Simulation summary

crystal; space group; case; method; remark; result
MoSi2; I4/mmm; S migration by the interstitial mechanism, at the highest saddle for diffusion in three dimensions, S next to 4 Si and 4 Mo; r2SCAN meta-GGA; -; "lower local-mode energy ħω_⊥ of sulfur transverse to the path (frozen host) 34 meV; upper local-mode energy ħω_⊥ of sulfur transverse to the path (frozen host) 36 meV"
pristine RuO2(110); -; ordered monolayer of the thiol C18H38S (R-SH → RS* + H*, R = octadecyl, H* on a surface anion), coverage 3.4 molecules nm⁻², 2 per surface cell; r2SCAN+rVV10 on rev-vdW-DF2 geometries; "this kind of calculation missed its lab check; r2SCAN+rVV10's magnetism here may be an artefact; such changes were mostly too negative; without spin, though the layer may be magnetic"; ΔWF upon coating -0.87 eV